DFT results

Se2 Sn1 Te2 Zr1 (P2/m) by rVV10 → volume per atom 30.2 A^3/atom